{"formula": "CuAu-type NiPt(110) surface", "case": "11.5 Å slab", "xc": "PBE", "surface energy [J/m²]": 2.0}
{"formula": "PdTe2 (palladium ditelluride)", "sg": "Pa-3", "case": "(001) slab, 6.6 Å slab", "xc": "PBE", "remark": "doubtful: it includes the strain energy of another functional's geometry", "surface energy [J/m²]": 0.1}
{"formula": "ordered Cd0.5Zn0.5Se(11-20) surface", "sg": "P3m1", "case": "8.3 Å slab", "xc": "PET-MAD-S 1.6 (machine-learned potential)", "surface energy [J/m²]": 0.3}
{"formula": "Bi2Se3", "sg": "Pnma", "case": "(100) surface, 11.7 Å film", "xc": "WC", "remark": "doubtful: it includes the strain energy of another functional's geometry", "surface energy [J/m²]": 0.1}
{"formula": "InGaSbAs(11-20) surface", "sg": "P3m1", "case": "8.5 Å slab", "xc": "MACE-MPA-0 (machine-learned potential)", "surface energy [J/m²]": 0.3}
{"formula": "Cd2AsBr(11-20) surface", "sg": "P3m1", "case": "9.0 Å slab", "xc": "PET-MAD-S 1.6 (machine-learned potential)", "surface energy [J/m²]": 0.2}
{"formula": "Fe-Co-Ni compound Fe3Co2Ni", "sg": "Cmmm", "case": "(010) slab, 5.8 Å slab", "xc": "r2SCAN+rVV10", "remark": "doubtful: it includes the strain energy of another functional's geometry", "surface energy [J/m²]": 2.9}
{"formula": "ordered AlAs0.5Sb0.5(11-20) surface", "sg": "P3m1", "case": "8.4 Å slab", "xc": "PBE+D3", "remark": "doubtful: it includes the strain energy of another functional's geometry", "surface energy [J/m²]": 0.6}
{"formula": "titanium niobium germanide (TiNbGe2)", "sg": "Cmmm", "case": "(010) slab, 4.7 Å slab", "xc": "PBEsol", "surface energy [J/m²]": 1.1}
{"formula": "Li-Ga compound Li3Ga2", "sg": "R-3m", "case": "(0001) slab, 13.8 Å slab", "xc": "PBE", "surface energy [J/m²]": 1.7}
{"formula": "WC-type tantalum mononitride(11-20) surface", "case": "10.2 Å slab", "xc": "WC", "remark": "doubtful: it includes the strain energy of another functional's geometry", "surface energy [J/m²]": 3.7}
{"formula": "L12 PdCu3(111) surface", "case": "6.4 Å slab", "xc": "MEAM (force field)", "surface energy [J/m²]": 1.3}
{"formula": "lithium zinc silicide (Li2ZnSi3)", "sg": "P3m1", "case": "(11-20) slab, 4.1 Å slab", "xc": "PBEsol", "remark": "doubtful: it includes the strain energy of another functional's geometry", "surface energy [J/m²]": 1.0}
{"formula": "fcc gold(001) surface", "case": "6.2 Å slab", "measured": "Au (Fm-3m): mean surface energy = 1.41 J/m² (at melting point, in vacuum, zero creep)", "xc": "CHGNet 0.3.0 (machine-learned potential)", "surface energy [J/m²]": 0.4}
{"formula": "hcp Ni", "sg": "P63/mmc", "case": "(0001) surface, 4.1 Å film", "measured": "Ni (Fm-3m): mean surface energy = 2.3 J/m²", "xc": "PBE", "surface energy [J/m²]": 1.8}
{"formula": "zirconium titanium nitride (ZrTi2N3)", "sg": "Immm", "case": "(001) slab, 18.4 Å slab", "xc": "PBEsol", "surface energy [J/m²]": 3.1}
{"formula": "Au-Ag compound AuAg3", "sg": "P6_3/mmc", "case": "(0001) slab, 9.4 Å slab", "xc": "revPBE", "remark": "doubtful: it includes the strain energy of another functional's geometry", "surface energy [J/m²]": 0.5}
{"formula": "LaPd2Ge2", "sg": "I4/mmm", "case": "(100) surface, 8.7 Å film", "xc": "PBE", "remark": "doubtful: it includes the strain energy of another functional's geometry", "surface energy [J/m²]": 1.1}
{"formula": "L12 Pt3Zn(111) surface", "sg": "Pm-3m", "case": "6.7 Å slab", "xc": "PBEsol", "surface energy [J/m²]": 1.7}
{"formula": "tungsten cobalt boride (W2CoB2)", "sg": "Immm", "case": "(100) slab, 4.7 Å slab", "xc": "LDA", "remark": "doubtful: it includes the strain energy of another functional's geometry", "surface energy [J/m²]": 4.7}
{"formula": "VMn", "sg": "Pm-3m", "case": "(110) surface, 10.2 Å film", "xc": "LDA", "remark": "doubtful", "surface energy [J/m²]": 3.7}
{"formula": "ferroelectric LiTaO3", "sg": "R3c", "case": "(11-20) surface, 5.1 Å film", "xc": "PBEsol", "surface energy [J/m²]": 1.1}
{"formula": "CoZnOS(11-20) surface", "sg": "P3m1", "case": "5.2 Å slab", "xc": "LDA", "remark": "doubtful: it includes the strain energy of another functional's geometry", "surface energy [J/m²]": 0.5}
{"formula": "CuInSSe(010) surface", "sg": "Cc", "case": "4.0 Å slab", "xc": "PET-OMat-S (machine-learned potential)", "surface energy [J/m²]": 0.3}